DFT results

Calculations on HgCdSe2 (space group No. 154) with r2SCAN+rVV10 yield a magnetization M of 0.00 μ_B/atom.
Calculations on KZn4SbAs2 (space group No. 166) with r2SCAN yield a mean atomic volume of 23.3 Å³ per atom.
Calculations on ZnMnF6 (space group No. 148) with r2SCAN+U yield a mean atomic volume of 11.7 Å³ per atom.
Calculations on Ra2MgMoO6 (space group No. 186) with r2SCAN+rVV10 yield a density ρ of 7.75 g cm⁻³, a ΔE vs. competing phases of 28 meV/atom and a cohesive energy of 5.67 eV per atom.
Calculations on Ti2CuN (space group P63/mmc) with r2SCAN+rVV10 yield a formation energy per atom of -1.02 eV per atom.
With r2SCAN+rVV10, we obtain for UZrO5 (space group C2/c) an average potential for lithium uptake down to 0.05 V of 0.88 V, a Li storage capacity down to 0.05 V of 431 mAh/g and a ΔV/V (Li half-cell, discharged to 0.05 V) of 31 %.
Calculations on Sr2BiScO6 (space group No. 14) with PBE yield a density ρ of 6.14 g cm⁻³, a ΔE vs. competing phases of -46 meV/atom and a cohesive energy of 5.28 eV per atom.
With HSE06, we obtain for CsRbAu2Cl6 (space group No. 119) a calculated energy band gap of 0.93 eV.
Calculations on MgTi2Rh5Pd4 (space group No. 25) with r2SCAN yield a mean atomic volume of 14.4 Å³ per atom.
Calculations on NaOsB2O6 (space group P21) with r2SCAN yield a formation energy per atom of -2.00 eV per atom.
With r2SCAN+U, we obtain for Li4CoFe3O8 (space group No. 115) a mean atomic volume of 8.8 Å³ per atom.
Calculations on Eu2Sn (space group No. 194) with r2SCAN+rVV10 yield a mean atomic volume of 31.4 Å³ per atom.